Simulation summary

According to r2SCAN, NiAgCu₂ (space group P4mm) has a computed E_g of 0.00 eV. According to HSE12s, NbNiSn (space group F-43m) has a minimum optical phonon frequency ω_min at the Γ point (imaginary modes negative) of 201.3 cm-1. At the PET-MAD-S 1.6 (machine-learned potential) level, Nb₂GaP (space group R-3m) shows a c44 of 72.00 GPa, a Poisson's ratio ν_H in the Hill approximation of 0.339, a polycrystalline P-wave velocity of 5.251 km s⁻¹, a polycrystalline transverse sound velocity of 2.590 km s⁻¹ and a Debye characteristic temperature from elastic data of 336.8 K. According to PBEsol, ordered MgS₀.₂Se₀.₈ (space group Immm) (pressurized to 2 GPa) (remark: without LO-TO splitting) has a highest Γ-point phonon frequency of 322 cm-1.